Simulation summary

niobium tungsten molybdenum sulfide (NbW₂MoS₈) in P3m1, (0001) biaxial strain, ε = -1% by GFN1-xTB (tight binding) → mean atomic volume 17 A^3/atom
ordered Ge₀.₇₅Si₀.₂₅ in C2/m, (100) biaxial strain, ε = +1.6% by GFN1-xTB (tight binding) (remark: without LO-TO splitting) → ω_max(Γ) 359 cm^-1
molybdenum tin selenide (MoSnSe₄) in P6̄m2 by rev-vdW-DF2 → mean atomic volume 23 A^3/atom
Sn2GeSiO8 in Cmmm by SevenNet-l3i5+D3(BJ) (machine-learned potential) → mean atomic volume 10 A^3/atom
PbHgSSe in P4/mmm by PET-OMat-S (machine-learned potential) → mean atomic volume 26 A^3/atom
ordered Sn₀.₂Si₀.₈C in I4̄m2, (100)-plane biaxial strain: +1.5%, cell clamped out of plane by DFT (LDA) → me* 0.30 m₀
intermetallic MnFe₆Pt in P4/mmm, uniaxially strained by -1% along [110] by DFT-PBEsol → mean atomic volume 12 A^3/atom
GeBiSbTe₄ in R3m, (0001) biaxial strain, ε = +1% by MACE-MPA-0 (machine-learned potential) → mean atomic volume 32 A^3/atom